First-principles data

Within r2SCAN with HSE06 band edges, the point defect W_Ta in ferroelectric lithium tantalate (at the allowed chemical potentials that minimize its formation energy) is found to have a charge-state +1 formation energy (EF at the VB maximum) of -3.63 eV, a charge-state 0 formation energy (EF at the VB maximum) of 0.67 eV, a charge-state -1 formation energy (EF at the VB maximum) of 5.19 eV and a charge-state -2 formation energy (EF at the VB maximum) of 9.95 eV.
tetragonal Rh₂NiSb (space group P4/mmm, no. 123) was studied in r2SCAN + spin-orbit coupling, where its local orbital moment on Rh for spin quantisation along the c axis equals 0.006 Bohr magnetons, its local orbital moment on Sb for spin quantisation along the c axis equals 0.002 Bohr magnetons, its orbital magnetic moment of rhodium with spins along the a axis equals 0.009 Bohr magnetons, its orbital magnetic moment of nickel with spins along the a axis equals 0.033 Bohr magnetons and its orbital magnetic moment of antimony with spins along the a axis equals 0.003 Bohr magnetons.
Within r²SCAN, V3Co2Pt2 (space group Cmmm) is found to have a V 3d contribution to N(EF) in states per eV per V atom of 0.96, a Co 3d contribution to N(EF) in states per eV per Co atom of 0.72 and a Pt 5d contribution to N(EF) in states per eV per Pt atom of 0.24.
TlGdSe2 (space group R-3m) was studied in r2SCAN + spin-orbit coupling, where its MAE/V equals 0.13 MJ/m³ and its MAE equals 0.097 meV per magnetic atom.
Within r²SCAN, tetragonal Sr₂IrC (space group I4̄2d, no. 122) is found to have an electronic density of states at the Fermi level N(EF) of 0.32 per eV per atom and a γ_bare of 3.00 mJ/(mol K²).
The point defect Va_O in tetragonal NaLi₃SiO₄ (space group I4₁/a, no. 88) (16f (0.1, 0.41, 0.45)) was studied in DD-RSH-CAM (remark: further charges may be stable), where its transition level (+2/0) above Ev equals 5.71 eV and its transition level (+2/0) below Ec equals 3.52 eV.
amorphous Ca₅₂W₂₇Ni₁₁Hf₁₀ was studied in r²SCAN (remark: a learned potential made the glass; the density missed its lab check), where its mean coordination by solid-angle shells equals 11.967 and its mean bond length by solid-angle shells equals 3.368 Å.
Al on Ti's site in Ti3GeO8 (space group C222) (site 4k at 0.25 0.25 0.75, in the growth that favours it most) was studied in r2SCAN with HSE06 band edges, where its energy of defect formation with the Fermi level at the gap centre equals 0.83 eV.
The 197Au Mössbauer spectrum of Fe3AuAl4 (space group P4/mmm) was studied in r²SCAN, where its Au quadrupole splitting equals 0.99 mm/s, its Vzz(Au) equals 9.35 ×10²¹ V/m² and its Au quadrupolar asymmetry parameter ηQ equals 0.00.
LiAlO₂(100) (γ-LiAlO2 type) with a Pd(001) overlayer was studied in r2SCAN+rVV10 with HSE06 band edges, where its electron Schottky barrier equals 3.43 eV.
monoclinic Hg₃VO₂F₆ (space group C2/m, no. 12) was studied in r2SCAN+U+rVV10, where its hole mass 19° off the ab-plane normal equals 1.7 mₑ, its hole eff. mass (b direction) equals 2.7 mₑ and its mh* (19° from a) equals 8.1 mₑ.
Within r²SCAN, monoclinic CrON (space group C2/m, no. 12) is found to have a mh at 6° to the (100) plane normal of 0.27 mₑ, a hole eff. mass (b direction) of 2.0 mₑ and a hole effective mass mh* at 6° from [001] of 2.3 mₑ.
orthorhombic CoRh₂Pt₆ (space group Fmmm, no. 69) was studied in r2SCAN + spin-orbit coupling, where its MAE/V equals 1.46 MJ/m³, its MAE equals 1.2 meV per magnetic atom, its magnetocrystalline anisotropy field μ₀H_A equals 7.8 T, its magnetic hardness parameter κ equals 2.88 and its BH_max limit equals 44 kJ/m³.
Within r2SCAN + spin-orbit coupling, tetragonal Ni₂PtCu₅ (space group I4/mmm, no. 139) is found to have a local orbital moment on Ni for spin quantisation along the c axis of 0.028 Bohr magnetons.
Within r2SCAN + spin-orbit coupling, orthorhombic KNaMnO₂ (space group Cccm, no. 66) is found to have a local orbital moment on Mn for spin quantisation along the c axis of 0.001 Bohr magnetons and a m_orb(Mn) for M ∥ b of 0.002 Bohr magnetons.
Within r2SCAN + spin-orbit coupling, BaMg2CoGa (space group P4/mmm) is found to have a MAE/V of -0.11 MJ/m³ and a MAE of -0.084 meV per magnetic atom.
Within r2SCAN + spin-orbit coupling, trigonal HfMnSb₂ (space group P3̄m1, no. 164) is found to have a local orbital moment on Hf for spin quantisation along the c axis of -0.033 Bohr magnetons, a local orbital moment on Mn for spin quantisation along the c axis of 0.019 Bohr magnetons, a local orbital moment on Sb for spin quantisation along the c axis of 0.009 Bohr magnetons, an orbital magnetic moment of hafnium with spins along the a axis of -0.022 Bohr magnetons, an orbital magnetic moment of manganese with spins along the a axis of 0.046 Bohr magnetons and an orbital magnetic moment of antimony with spins along the a axis of 0.012 Bohr magnetons.
orthorhombic Cu₂CdGeTe₂Se₂ (space group Fmm2, no. 42) was studied in r2SCAN+rVV10, where its rms vibrational amplitude of copper along a single axis at T = 0 K equals 0.054 angstrom, its rms vibrational amplitude of cadmium along a single axis at T = 0 K equals 0.047 angstrom, its rms vibrational amplitude of germanium along a single axis at T = 0 K equals 0.042 angstrom, its rms vibrational amplitude of tellurium along a single axis at T = 0 K equals 0.040 angstrom and its rms vibrational amplitude of selenium along a single axis at T = 0 K equals 0.044 angstrom.
orthorhombic Ca₅CuAu₂ (space group Pbam, no. 55) was studied in r²SCAN, where its Vzz(Au) equals 3.60 ×10²¹ V/m² and its Au quadrupolar asymmetry parameter ηQ equals 0.64.
Within r²SCAN, monoclinic AgTeSeO₆ (space group C2/c, no. 15) is found to have an energy above the convex hull of 164 meV per atom, an atomisation energy per atom of 3.32 eV per atom, an electronic density of states at the Fermi level N(EF) of 0.15 per eV per atom, a γ_bare of 3.15 mJ/(mol K²), a theoretical density of 5.67 g/cm^3 and a ΔHf (incl. SOC) of -0.568 eV per atom.
Mg4P6N12S (space group I-43m) (at 300 K) was studied in r²SCAN, where its frequency below which phonons contribute 50% of κL in 100 nm grains equals 127 cm-1 and its frequency below which phonons contribute 90% of κL in 100 nm grains equals 314 cm-1.
Within r²SCAN, Sc2MgFeC (space group P4/mmm) is found to have a mean spins by Hirshfeld partitioning (Fe) of 2.00 μB.
Within r2SCAN+rVV10, SnO(001) (litharge type) with a Sn(100) overlayer is found to have an equilibrium interface separation deq of 3.25 angstrom.
Within r²SCAN, YAu4 (space group I4/m) is found to have a Vzz(Au) of -8.18 ×10²¹ V/m², an Au quadrupolar asymmetry parameter ηQ of 0.53, a magnitude of CQ(Au) of 108 MHz and a highest zero-field quadrupole resonance frequency of the Au nuclei of 56.6 MHz.
tetragonal V₂MoAu (space group P4/nmm, no. 129) was studied in r2SCAN + spin-orbit coupling, where its MAE/V equals -0.042 MJ/m³ and its MAE equals -0.016 meV per magnetic atom.
tetragonal Sr₂PdH₆ (space group I4/mmm, no. 139) was studied in r²SCAN, where its daylight transmission at 10 nm thickness equals 77 %.
Within HSE06 + spin-orbit coupling, orthorhombic Ca₃Al₂Si₂ (space group Immm, no. 71) is found to have an intrinsic S at T = 900 K (DOS scattering model) of -4 μV/K.
rhombohedral TaNbV₂O₆ (space group R3, no. 146) was studied in r2SCAN+U, where its r.m.s. amplitude of thermal vibration of Ta along the c-axis at T = 298 K equals 0.056 angstrom, its u_rms of Ta perpendicular to c at 298 K equals 0.059 angstrom, its r.m.s. amplitude of thermal vibration of Nb along the c-axis at T = 298 K equals 0.057 angstrom, its u_rms of Nb perpendicular to c at 298 K equals 0.062 angstrom, its r.m.s. amplitude of thermal vibration of V along the c-axis at T = 298 K equals 0.065 angstrom and its u_rms of V perpendicular to c at 298 K equals 0.067 angstrom.
In on Sn's site in α-SnS (space group Pnma) was studied in HSE, where its donor level (+1/0) above Ev equals 0.16 eV, its donor level (+1/0) below Ec equals 1.02 eV, its acceptor level (0/-1) above Ev equals 0.29 eV and its acceptor level (0/-1) below Ec equals 0.88 eV.
hexagonal MnN (manganese mononitride) (space group P6₃/mmc, no. 194) was studied in r²SCAN, where its volume equals 10.7 Å^3/atom.
Within r²SCAN, Ni8IrPt2 (space group P-1) is found to have a Vzz(Ir) of -5.62 ×10²¹ V/m², an Ir quadrupolar asymmetry parameter ηQ of 0.99, a magnitude of CQ(Ir) of 111 MHz, a highest zero-field quadrupole resonance frequency of the Ir nuclei of 63.9 MHz, a Vzz(Pt) of -4.72 ×10²¹ V/m² and a Pt quadrupolar asymmetry parameter ηQ of 0.56.
Within r²SCAN, the 193Ir Mössbauer spectrum of NaLiIrF6 (space group P-31c) is found to have an Ir quadrupole splitting of 6.96 mm/s, a Vzz(Ir) of 45.1 ×10²¹ V/m² and an Ir quadrupolar asymmetry parameter ηQ of 0.00.